First-principles data

Calculations on a free-standing 0.81 nm diameter [110] nanowire of CoSi in P213 (30 atoms per repeat, as Co15Si15, 300 K, current along the wire) with r²SCAN (remark: not checked against measurements; magnetic here, unlike the bulk, perhaps spuriously) yield a G_ball of 1.80 G₀, a ballistic conductance per unit cross-sectional area of 0.274 ×10¹⁵ S/m², a (G_bal/A)/(G_bal/A)_bulk of 4.16, a σ/σ_bulk in the constant relaxation time approximation with τ = τ_bulk of 4.86 and a G↑/(G↑ + G↓) in the ballistic limit (↑ = majority spin) of 46 %.

With PBEsol on rescaled r²SCAN geometries, we obtain for a free-standing 0.87 nm diameter [100] nanowire of metallic silver in Fm-3m, cubic (14 atoms per repeat, 300 K, current along the wire) (remark: not checked against measurements) a ballistic electrical conductance for a chemical potential shift of -0.2 eV of 4.17 G₀, a ballistic electrical conductance for a chemical potential shift of -0.1 eV of 5.45 G₀, a ballistic electrical conductance for a chemical potential shift of +0.1 eV of 7.88 G₀ and a ballistic electrical conductance for a chemical potential shift of +0.2 eV of 7.50 G₀.

Calculations on a free-standing 0.47 nm diameter [110] nanowire of moly disilicide in I4/mmm, tetragonal (6 atoms per repeat, as Mo2Si4, 300 K, current along the wire) with r²SCAN (remark: not checked against measurements; partly reconstructed from the ideal cut; magnetic here, unlike the bulk, perhaps spuriously; functionals differ widely on its moments; its moments gain little, and may vanish with more k-points; very sensitive to the Fermi level) yield a ballistic electrical conductance for a chemical potential shift of -0.2 eV of 2.89 G₀, a ballistic electrical conductance for a chemical potential shift of -0.1 eV of 1.69 G₀, a ballistic electrical conductance for a chemical potential shift of +0.1 eV of 0.973 G₀ and a ballistic electrical conductance for a chemical potential shift of +0.2 eV of 1.03 G₀.

With RPBE on rescaled r²SCAN geometries, we obtain for a free-standing 0.98 nm diameter [100] nanowire of metallic rhodium in Fm-3m, cubic (21 atoms per repeat, 300 K, current along the wire) (remark: not checked against measurements; functionals differ widely on its moments) a ballistic electrical conductance for a chemical potential shift of -0.2 eV of 10.6 G₀, a ballistic electrical conductance for a chemical potential shift of -0.1 eV of 11.1 G₀, a ballistic electrical conductance for a chemical potential shift of +0.1 eV of 10.1 G₀ and a ballistic electrical conductance for a chemical potential shift of +0.2 eV of 12.1 G₀.

With r²SCAN, we obtain for a free-standing 0.48 nm diameter [001] nanowire of dimolybdenum nitride in I41/amd, tetragonal (12 atoms per repeat, as Mo8N4, 300 K, current along the wire) (remark: not checked against measurements; magnetic here, unlike the bulk, perhaps spuriously) a G_ball of 2.08 G₀, a ballistic conductance per unit cross-sectional area of 0.890 ×10¹⁵ S/m², a (G_bal/A)/(G_bal/A)_bulk of 1.04, a σ/σ_bulk in the constant relaxation time approximation with τ = τ_bulk of 1.38 and a G↑/(G↑ + G↓) in the ballistic limit (↑ = majority spin) of 52 %.

Calculations on a free-standing 1.25 nm diameter [100] nanowire of niobium monoarsenide in I41md, tetragonal (24 atoms per repeat, as Nb12As12, 300 K, current along the wire) with PBEsol on rescaled r²SCAN geometries (remark: not checked against measurements; partly reconstructed from the ideal cut; functionals differ widely on its moments; its moments gain little, and may vanish with more k-points) yield a G_ball of 3.91 G₀, a ballistic conductance per unit cross-sectional area of 0.251 ×10¹⁵ S/m², a (G_bal/A)/(G_bal/A)_bulk of 4.62 and a σ/σ_bulk in the constant relaxation time approximation with τ = τ_bulk of 1.65.

With PBEsol on rescaled r²SCAN geometries, we obtain for a free-standing 1.47 nm diameter [111] nanowire of Au in Fm-3m (69 atoms per repeat, 300 K, current along the wire) (remark: not checked against measurements; the k-mesh may miscount a channel) a ballistic electrical conductance for a chemical potential shift of -0.2 eV of 13.6 G₀, a ballistic electrical conductance for a chemical potential shift of -0.1 eV of 13.7 G₀, a ballistic electrical conductance for a chemical potential shift of +0.1 eV of 10.5 G₀ and a ballistic electrical conductance for a chemical potential shift of +0.2 eV of 12.8 G₀.

With r²SCAN, we obtain for a free-standing 0.62 nm diameter [0001] nanowire of TaN in P-6m2 (8 atoms per repeat, as Ta4N4, 300 K, current along the wire) (remark: not checked against measurements; partly reconstructed from the ideal cut; magnetic here, unlike the bulk, perhaps spuriously) a G_ball of 2.00 G₀, a ballistic conductance per unit cross-sectional area of 0.519 ×10¹⁵ S/m², a (G_bal/A)/(G_bal/A)_bulk of 22.0, a σ/σ_bulk in the constant relaxation time approximation with τ = τ_bulk of 38.4 and a relative contribution of the higher-conductance spin channel to the ballistic conductance of 50 %.

With RPBE on rescaled PBEsol geometries, we obtain for a free-standing 0.98 nm diameter [2-1-10] nanowire of cobalt metal in P63/mmc, hexagonal (18 atoms per repeat, 300 K, current along the wire) (remark: not checked against measurements; a lower magnetic state may have been missed) a G_ball of 14.3 G₀, a ballistic conductance per unit cross-sectional area of 1.40 ×10¹⁵ S/m², a (G_bal/A)/(G_bal/A)_bulk of 1.31, a σ/σ_bulk in the constant relaxation time approximation with τ = τ_bulk of 1.27 and a G↑/(G↑ + G↓) in the ballistic limit (↑ = majority spin) of 42 %.

Calculations on a free-standing 2.11 nm diameter [111] nanowire of molybdenum in Im-3m, cubic (61 atoms per repeat, 300 K, current along the wire) with PBEsol on rescaled r²SCAN geometries (remark: not checked against measurements; the k-mesh may miscount a channel) yield a ballistic electrical conductance for a chemical potential shift of -0.2 eV of 51.8 G₀, a ballistic electrical conductance for a chemical potential shift of -0.1 eV of 49.9 G₀, a ballistic electrical conductance for a chemical potential shift of +0.1 eV of 62.2 G₀ and a ballistic electrical conductance for a chemical potential shift of +0.2 eV of 69.7 G₀.

Calculations on a free-standing 0.76 nm diameter [001] nanowire of platinum monosilicide in Pnma, orthorhombic (18 atoms per repeat, as Pt9Si9, 300 K, current along the wire) with PBEsol on rescaled r²SCAN geometries (remark: not checked against measurements; partly reconstructed from the ideal cut) yield a ballistic electrical conductance for a chemical potential shift of -0.2 eV of 1.83 G₀, a ballistic electrical conductance for a chemical potential shift of -0.1 eV of 1.84 G₀, a ballistic electrical conductance for a chemical potential shift of +0.1 eV of 2.79 G₀ and a ballistic electrical conductance for a chemical potential shift of +0.2 eV of 2.24 G₀.

With RPBE on rescaled r²SCAN geometries, we obtain for a free-standing 0.44 nm diameter [2-1-10] nanowire of osmium in P63/mmc, hexagonal (3 atoms per repeat, 300 K, current along the wire) (remark: not checked against measurements) a ballistic electrical conductance for a chemical potential shift of -0.2 eV of 2.42 G₀, a ballistic electrical conductance for a chemical potential shift of -0.1 eV of 2.67 G₀, a ballistic electrical conductance for a chemical potential shift of +0.1 eV of 2.37 G₀ and a ballistic electrical conductance for a chemical potential shift of +0.2 eV of 3.20 G₀.

With r²SCAN, we obtain for a free-standing 1.33 nm diameter [110] nanowire of Ta in Im-3m (36 atoms per repeat, 300 K, current along the wire) (remark: not checked against measurements; magnetic here, unlike the bulk, perhaps spuriously; functionals differ widely on its moments; the k-mesh may miscount a channel) a ballistic electrical conductance for a chemical potential shift of -0.2 eV of 10.6 G₀, a ballistic electrical conductance for a chemical potential shift of -0.1 eV of 9.85 G₀, a ballistic electrical conductance for a chemical potential shift of +0.1 eV of 12.0 G₀ and a ballistic electrical conductance for a chemical potential shift of +0.2 eV of 11.9 G₀.

Calculations on a free-standing 1.25 nm diameter [111] nanowire of platinum in Fm-3m, cubic (55 atoms per repeat, 300 K, current along the wire) with PBEsol (remark: not checked against measurements) yield a G_ball of 8.67 G₀, a ballistic conductance per unit cross-sectional area of 0.552 ×10¹⁵ S/m², a (G_bal/A)/(G_bal/A)_bulk of 0.262 and a σ/σ_bulk in the constant relaxation time approximation with τ = τ_bulk of 0.0779.

With RPBE on rescaled r²SCAN geometries, we obtain for a free-standing 0.96 nm diameter [100] nanowire of IrAl in Pm-3m, cubic (16 atoms per repeat, as Al8Ir8, 300 K, current along the wire) (remark: not checked against measurements) a G_ball of 7.95 G₀, a ballistic conductance per unit cross-sectional area of 0.839 ×10¹⁵ S/m², a (G_bal/A)/(G_bal/A)_bulk of 2.43 and a σ/σ_bulk in the constant relaxation time approximation with τ = τ_bulk of 1.97.

Calculations on a free-standing 0.78 nm diameter [110] nanowire of niobium monophosphide in I41md, tetragonal (14 atoms per repeat, as Nb7P7, 300 K, current along the wire) with r²SCAN (remark: not checked against measurements; magnetic here, unlike the bulk, perhaps spuriously) yield a ballistic electrical conductance for a chemical potential shift of -0.2 eV of 3.80 G₀, a ballistic electrical conductance for a chemical potential shift of -0.1 eV of 3.10 G₀, a ballistic electrical conductance for a chemical potential shift of +0.1 eV of 3.31 G₀ and a ballistic electrical conductance for a chemical potential shift of +0.2 eV of 3.14 G₀.

With RPBE on rescaled r²SCAN geometries, we obtain for a free-standing 0.95 nm diameter [110] nanowire of copper dialuminide in I4/mcm, tetragonal (42 atoms per repeat, as Al28Cu14, 300 K, current along the wire) (remark: not checked against measurements) a ballistic electrical conductance for a chemical potential shift of -0.2 eV of 4.32 G₀, a ballistic electrical conductance for a chemical potential shift of -0.1 eV of 4.67 G₀, a ballistic electrical conductance for a chemical potential shift of +0.1 eV of 3.99 G₀ and a ballistic electrical conductance for a chemical potential shift of +0.2 eV of 3.58 G₀.

Calculations on a free-standing 0.65 nm diameter [110] nanowire of TaP in I41md (10 atoms per repeat, as Ta5P5, 300 K, current along the wire) with PBEsol on rescaled r²SCAN geometries (remark: not checked against measurements; partly reconstructed from the ideal cut) yield a ballistic electrical conductance for a chemical potential shift of -0.2 eV of 3.94 G₀, a ballistic electrical conductance for a chemical potential shift of -0.1 eV of 3.96 G₀, a ballistic electrical conductance for a chemical potential shift of +0.1 eV of 2.96 G₀ and a ballistic electrical conductance for a chemical potential shift of +0.2 eV of 2.30 G₀.

Calculations on a free-standing 0.58 nm diameter [100] nanowire of ruthenium monoaluminide in Pm-3m, cubic (6 atoms per repeat, as Al3Ru3, 300 K, current along the wire) with RPBE on rescaled r²SCAN geometries (remark: not checked against measurements) yield a G_ball of 4.85 G₀, a ballistic conductance per unit cross-sectional area of 1.37 ×10¹⁵ S/m², a (G_bal/A)/(G_bal/A)_bulk of 1.11, a σ/σ_bulk in the constant relaxation time approximation with τ = τ_bulk of 0.858 and a G↑/(G↑ + G↓) in the ballistic limit (↑ = majority spin) of 36 %.

With PBEsol on rescaled r²SCAN geometries, we obtain for a free-standing 0.93 nm diameter [100] nanowire of ruthenium monosilicide in Pm-3m, cubic (16 atoms per repeat, as Ru8Si8, 300 K, current along the wire) (remark: not checked against measurements; functionals differ widely on its moments; its moments gain little, and may vanish with more k-points) a G_ball of 7.62 G₀, a ballistic conductance per unit cross-sectional area of 0.871 ×10¹⁵ S/m², a (G_bal/A)/(G_bal/A)_bulk of 1.92 and a σ/σ_bulk in the constant relaxation time approximation with τ = τ_bulk of 0.802.

Calculations on a free-standing 0.78 nm diameter [001] nanowire of titanium monoaluminide in P4/mmm, tetragonal (indices of the four-atom cell, 12 atoms per repeat, as Al6Ti6, 300 K, current along the wire) with PBEsol on rescaled r²SCAN geometries (remark: not checked against measurements; very sensitive to the Fermi level) yield a G_ball of 2.84 G₀, a ballistic conductance per unit cross-sectional area of 0.470 ×10¹⁵ S/m², a (G_bal/A)/(G_bal/A)_bulk of 0.634, a σ/σ_bulk in the constant relaxation time approximation with τ = τ_bulk of 0.387 and a relative contribution of the higher-conductance spin channel to the ballistic conductance of 50 %.

With PBEsol on rescaled r²SCAN geometries, we obtain for a free-standing 0.45 nm diameter [010] nanowire of titanium monosilicide in Pnma, orthorhombic (4 atoms per repeat, as Ti2Si2, 300 K, current along the wire) (remark: not checked against measurements; a lower magnetic state may have been missed) a G_ball of 1.64 G₀, a ballistic conductance per unit cross-sectional area of 0.791 ×10¹⁵ S/m², a (G_bal/A)/(G_bal/A)_bulk of 3.01, a σ/σ_bulk in the constant relaxation time approximation with τ = τ_bulk of 4.51 and a G↑/(G↑ + G↓) in the ballistic limit (↑ = majority spin) of 39 %.

Calculations on a free-standing 1.07 nm diameter [110] nanowire of rhodium monosilicide in P213, cubic (46 atoms per repeat, as Rh23Si23, 300 K, current along the wire) with RPBE on rescaled r²SCAN geometries (remark: not checked against measurements) yield a ballistic electrical conductance for a chemical potential shift of -0.2 eV of 0.952 G₀, a ballistic electrical conductance for a chemical potential shift of -0.1 eV of 1.22 G₀, a ballistic electrical conductance for a chemical potential shift of +0.1 eV of 1.51 G₀ and a ballistic electrical conductance for a chemical potential shift of +0.2 eV of 1.22 G₀.

With PBEsol on rescaled r²SCAN geometries, we obtain for a free-standing 0.97 nm diameter [10-10] nanowire of WC in P-6m2 (36 atoms per repeat, as W18C18, 300 K, current along the wire) (remark: not checked against measurements; a slightly lower magnetic state may exist) a G_ball of 3.42 G₀, a ballistic conductance per unit cross-sectional area of 0.358 ×10¹⁵ S/m², a (G_bal/A)/(G_bal/A)_bulk of 1.18 and a σ/σ_bulk in the constant relaxation time approximation with τ = τ_bulk of 0.397.